- diamond cubic Si [Fd-3m], Au on Si's site next to interstitial Cr, charge +1, spin 1, about C3v symmetry, nucleus: Si with 3 Si at 2.33 Å and 1 Au at 2.36 Å, 4.95 Å from the atom with the most spin: r2SCAN on HSE06 geometries (remark: may be spin-contaminated) local spin population from Voronoi analysis -0.161 electrons
- 4H-SiC [P6₃mc], palladium substituting for silicon, 4H polytype, charge 0, spin 1, on the hexagonal site of Si, about Cs symmetry, nucleus: Pd with 4 C at 2.03 to 2.10 Å, part of the defect and with the most spin: PBEsol on HSE06 geometries (remark: the ground state is unsure) local spin population from Voronoi analysis 0.548 electrons
- monoclinic HfO₂ [P2₁/c], hydrogen interstitial defect adjacent to niobium substituting for hafnium, charge -1, spin 1/2, about C1 symmetry, nucleus: Hf with 7 O at 2.07 to 2.26 Å, 3.5 Å from the atom with the most spin: HSE06 hybrid DFT local spin population from Voronoi analysis 0.003 electrons, d-orbital spin population in the atom's PAW sphere 0.003 electrons
- zircon-type HfSiO₄, germanium substituting for hafnium, charge +1, spin 1/2, about C1 symmetry, nucleus: Si with 4 O at 1.57 to 1.67 Å, 1.67 Å from the atom with the most spin: PBEsol on HSE06 geometries local spin population from Voronoi analysis -0.009 electrons